Simulation summary

According to r2SCAN meta-GGA, cadmium(II) telluride (F-43m) ((111)[1-10] shear loading, all other σij = 0) has a distance between the Cd-Te neighbours that the load stretches most (at 0% shear strain) of 2.838 Å, a distance between the Cd-Te neighbours that the load stretches most (at 1.4% shear strain) of 2.838 Å, a distance between the Cd-Te neighbours that the load stretches most (at 3.5% shear strain) of 2.840 Å, a distance between the Cd-Te neighbours that the load stretches most (at 7% shear strain) of 2.842 Å, a distance between the Cd-Te neighbours that the load stretches most (at 10.5% shear strain) of 2.845 Å and a distance between the Cd-Te neighbours that the load stretches most (at 14% shear strain) of 2.852 Å.
At the PBE0-D3(BJ)//ωB97X-D3(BJ) level, CF3CFC(O)CF(CF3)2⁻ formation by electron attachment to gas-phase C6F12O with loss of a neutral fluorine atom (parent molecule: perfluoro(2-methyl-3-pentanone)) (remark: not checked against measurements) shows a thermochemical threshold energy at 0 K of 1.04 eV.
At the RPBE ΔSCF on r2SCAN+rVV10 geometries level, a surface Ru atom (bonded to 9 Ru, and to Si of the adsorbate; level with the adsorbate-free surface's top heavy atom; one of 3 alike) beside reacted SiBr4 (split into BrSi (on Ru) and 3 × Br (on Ru)) on bare Ru(0001) (coverage 0.99 per nm²) (remark: its lab check passed, but had no case like this; other products may be lower) shows a core-level Ru 3d5/2 binding energy (from the Fermi level, calibrated to one measured line) of 279.62 eV and a core-level Ru 3d5/2 binding-energy shift (relative to the substrate's own line) of -0.38 eV.
At the LAK on r2SCAN geometries level, an O atom (bonded to 4 Zn; 3.54 Å from the defect) at an O vacancy (charge +2; the missing O was bonded to 2 In and 2 Zn; nearest metals Zn at 1.9 Å, In at 2.2 Å, In at 2.3 Å, Zn at 2.5 Å and In at 3.6 Å) in amorphous In-Ga-Zn-O (In:Ga:Zn = 3:1:2) (remark: such values missed their lab check; a learned potential made the glass) shows a quadrupole coupling C_Q of ¹⁷O of -3.05 MHz.
At the PBE0-D3(BJ) level, the gas-phase reaction ZrCp2(NMe2)2 → ZrCp2H(NMe2) + MeN=CH2 shows a magnitude of the transition state's imaginary frequency of 142 cm-1, a C-H distance in the transition state (breaking bond) of 1.914 Å, a Zr-N distance in the transition state (breaking bond) of 2.938 Å and a Zr-H distance in the transition state (forming bond) of 1.864 Å.
According to RPBE//rev-vdW-DF2, the reaction SiHN(CH3)2* → SiN(CH3)2* + H* on Si-terminated C49-TiSi2(021) (axes a < c < b) (remark: not checked against measurements) has a reaction energy (each species adsorbed separately) of -0.50 eV.
At the r2SCAN meta-GGA level, Nb at the coincidence-site interface formed by Mo(110) and 3C-SiC(111) with Si termination (minimum-energy site, areal solute density 1/0.84 nm⁻², commensurate 6:5 surface cells, θ = 19.5°, ε(SiC) = 2.3%, 0.2%) (remark: an idealized interface, with no sites tried inside the SiC) shows a shortest Nb-C distance from the solute of 2.53 Å, a shortest Nb-Si distance from the solute of 2.61 Å, a shortest Nb-Mo distance from the solute of 2.65 Å, a Bader charge of the Nb solute of 0.84 e and a Voronoi volume of the Nb solute of 17.2 Å³.
At the one-shot HSE06 on r2SCAN+rVV10 orbitals and geometries level, a vacuum-separated HfO2 (011) slab containing 8 cation planes and constructed from the non-centrosymmetric orthorhombic structure (space group Pca2_1) (c is the polar axis, O adatoms bound as peroxide, 1 per 37 Å² on each surface) (remark: not checked against measurements; includes the effect of the field from its faces' net charge; it may have no barrier to the lower form; rough, as the bare film leaves this phase; only metastable) shows an energy change from the bare film (per O added as a peroxide, taking up O2, negative if favorable) of 1.201 eV.